r²SCAN run on gold silicide (AuSi) (space group C2/m, no. 12) finished: per-atom electron population of the occupied Au(5d) states = 9.6, occupied Au 5d band centre relative to EF = -5.48 eV, per-atom electron population of the occupied Si(3p) states = 2.9, occupied Si 3p band centre relative to EF = -4.61 eV
r²SCAN run on La-Sc-Ga compound LaSc₃Ga₄ (space group Pmma, no. 51) finished: per-atom electron population of the occupied Ga(4s) states = 1.2, occupied Ga 4s band centre relative to EF = -6.38 eV, per-atom electron population of the occupied Ga(4p) states = 2.3, occupied Ga 4p band centre relative to EF = -2.38 eV